BiFe₂SbO₆ (Cm, #8), +1% isotropic strain within the (100) plane
functional: PBE
maximum spin magnetic moment on a single atom: 3.932 μ_B
elastic strain energy: 0.768 meV/atom
direction-averaged in-plane stress σip (positive for tension): 1.169 GPa

W3MoO12 (Amm2)
functional: PET-OMAD-S (machine-learned potential)
volume: 13.9 Å³/atom

ordered W₀.₂₅Mo₀.₇₅ (R3̄m, #166), -1.2% uniaxial strain parallel to [11̄00]
functional: PBE
mean strain normal to the load axis: 0.375 %

lonsdaleite (carbon), +2% isotropic strain within the (0001) plane
functional: SCC-DFTB (tight binding)
lowest ω_opt(Γ) (< 0 if imaginary): 565.3 cm⁻¹

TiWO₅ (Cc, #9)
functional: PBE
E_f: -2.47 eV atom⁻¹

ordered Hf₀.₅Ti₀.₅O₂ (Pc, #7), +3.6% strain along the [010] axis, no transverse cell relaxation
functional: MACE-MPA-0 (machine-learned potential)
elastic strain energy: 12.93 meV/atom
longitudinal stress in uniaxial tension (+) or compression (−): 10.06 GPa

CuAu-ordered GaP₀.₅As₀.₅
functional: r2SCAN
C33: 127.5 GPa
C44: 69.78 GPa
Poisson's ratio (Voigt–Reuss–Hill average): 0.225
Vickers hardness predicted by an empirical model: 8.547 GPa
aggregate compressional wave velocity VP: 5.804 km s⁻¹
polycrystalline transverse sound velocity: 3.456 km s⁻¹

GaAlB2P4 (Pmm2)
functional: PBE+rVV10L
hole effective mass (harmonic mean over directions): 0.733 m0

ordered GeTe₀.₂₅S₀.₇₅Se (P3m1, #156)
functional: PBEsol
volume: 22.2 Å³/atom

Lu₃CuS₃Te₂ (P6̄2m, #189), +3% isotropic strain within the (101̄0) plane
functional: B3LYP
theoretical Eg (direct): 2.746 eV

GaAlNAs (R3m, #160)
functional: TPSS
remark: doubtful: it includes the strain energy of another functional's geometry
E_f: -0.25 eV atom⁻¹

Ga2AlAs3 (Cm), -0.5% uniaxial strain along [100]
functional: PBE
electron effective mass: 0.04 m0

Pd₂Au₃Cu₂Si₃ (P2/m, #10)
functional: PET-OMat-S (machine-learned potential)
remark: without LO-TO splitting
highest Γ-point phonon frequency: 357 cm⁻¹

Nb2Ti3N5 (I4/mmm)
functional: PBEsol
E_f: -1.66 eV atom⁻¹

Li₄MnFe₃O₈ (P1̄, #2)
functional: r2SCAN
net spin moment: 0.06 μB per atom

Li₅HfNAs₂ (P4/mmm, #123)
functional: PBEsol
remark: doubtful: the k-mesh, or the interpolation on it, may be too coarse
density of states within about 0.2 eV of the Fermi energy: 0.108 states/eV per atom

Li₂Zn₂GaSb (Pm, #6)
functional: SevenNet-l3i5 (machine-learned potential)
bulk modulus: 38 GPa

Mg2Cd3O5 (I-4m2)
functional: PBEsol
crystal density: 5.373 g/cm³
avg. NN distance rNN: 2.090 Å
cell parameter a: 3.445 Å
cell length c: 24.26 Å
average nearest-neighbor distance at the 4-coordinate Cd site: 2.191 Å

wurtzite indium(III) nitride, under +3.6% shear between [0001] and [11̄00]
functional: LDA
theoretical bandgap energy: 0.00 eV
observed: unstrained InN (P63mc): band gap 0.7 eV (approximate)

In4SnSiO10 (Amm2)
functional: HSE06@PBE
theoretical bandgap energy: 2.86 eV

Co₂Ni₂Al₃ (R3̄m, #166), (0001) biaxial strain, ε∥ = +2.4%, ε⊥ = 0
functional: PBEsol
remark: doubtful
elastic strain energy: 17.48 meV/atom

ZrTaNbN₃ (C2/c, #15), +0.5% uniaxial strain parallel to [001]
functional: PBE
maximum distance from Nb to its first-shell neighbors: 2.332 Å
mean strain normal to the load axis: -0.155 %

ordered MoTa₀.₅Nb₀.₅O₄ (Cmm2, #35), -4.5% isotropic strain within the (001) plane
functional: LDA
maximum distance from O to its first-shell neighbors: 2.102 Å
(001) out-of-plane strain: 6.388 %

TaZrC₂ (P4/mmm, #123)
functional: PBE
mean ρ0 × λ over crystal directions: 10.13 10⁻¹⁶ Ω m²
(ρλ)_ab: 10.43 10⁻¹⁶ Ω m²
ρ × λ parallel to the c axis: 9.564 10⁻¹⁶ Ω m²
Poisson's ratio (Voigt–Reuss–Hill average): 0.203
aggregate compressional wave velocity VP: 7.272 km s⁻¹
polycrystalline transverse sound velocity: 4.437 km s⁻¹